one Cr adatom on Cl/Si(100)-(2×1) with Cl–Si–Si–Cl dimers was studied in r2SCAN+rVV10 (remark: may depend on the cell and k-mesh), where its d_TS(ad–Cl), shortest, lowest-barrier hop equals 2.72 angstrom, its h_TS of the easiest hop (zero at the clean surface's outermost atom) equals -2.15 angstrom, its q_Bader at the saddle point of the easiest hop equals 0.87 e and its magnitude of the Hirshfeld atomic spin population N↑ − N↓ of the adatom at the easiest hop's saddle point equals 4.18 μ_B.